Calculated properties

| Compound | System | Functional | Remark | Result |
|---|---|---|---|---|
| clean Si(001)-2×1 at an in-plane strain of −1.5% | reaction SiH4(g) → SiH3* + H* (dissociative adsorption) at the two atoms of one dimer (bare Si and bare Si), 2.29 nm² cell | transition-state theory on rev-vdW-DF2//r2SCAN+rVV10 | r2SCAN+rVV10 missed its lab check on barriers | log10 k_ads→TS (k in s⁻¹) at 800 °C 10.4 |
| OH-terminated α-cristobalite SiO2(101), 4.9 single SiOH/nm² | reaction O-WF5* + AlHMe2 → O-WHF4* + AlMe2F (ligand swap with a co-reactant; following O-H* + WF6 → O-WF5* + HF; the grafted W is bonded to one O of the surface), 1.63 nm² cell | transition-state theory on rev-vdW-DF2//r2SCAN+rVV10 | not checked against measurements; the products lie above the transition state | log10 k_ads→TS (k in s⁻¹) at 400 °C 7.4 |